First-principles data

compound	space group	case	functional	remark	result	measured
Fe₃CoB₄	#6	uniaxial [001] strain of +2%	r2SCAN+rVV10	-	calculated band gap 0.00 eV	-
Sc₂In₃AlN₆	#8	(001) biaxial strain, ε = -3.6%	GGA-PBE	-	mean electron mass 0.19 m_e	-
InScPCl	#99	-	rev-vdW-DF2	-	energy of formation -0.86 eV/atom	-
Cu₂SnO₃	#9	-	GGA-PBE	-	energy of formation -0.77 eV/atom	-
MnFe₂	#164	(0001) biaxial strain, ε = -0.75%	MEAM (force field)	-	volume 11.8 Å³/atom	-
B2 LaMg	Pm-3m	-	revPBE	-	density of states within about 0.2 eV of the Fermi level 1.021 states/eV per atom; mean Fermi velocity 3.502 10⁵ m/s	-
SrPbTi2O6	I4mm	-	SevenNet-0 (machine-learned potential)	-	volume 13.0 Å³/atom	-
La3AlO6	Pm	-	LAK	doubtful	mean electron mass 0.88 m_e	-
SnSb₂Te₄	#119	uniaxial [001] strain of -3%	GGA-PBEsol	-	lattice constant a 6.125 Å; lattice constant c 11.83 Å; density 6.532 g/cm³; mean distance to the nearest neighbour 2.994 Å; shortest distance from Te to its first shell of neighbours 2.945 Å; longest distance from Te to its first shell of neighbours 3.064 Å	unstrained SnSb2Te4 (trigonal, R-3m): density 6.493 g/cm³ (calculated from lattice parameters)
Ba₂PbSnO₆	#225	-	r²SCAN	-	volume 15.1 Å³/atom	-
TaNb₂VO₁₀	#6	-	LAK	-	calculated band gap 1.96 eV	-
boron arsenide	#187	-	DFT-LDA	doubtful: it includes the strain energy of another functional's geometry	energy of formation 0.43 eV/atom	-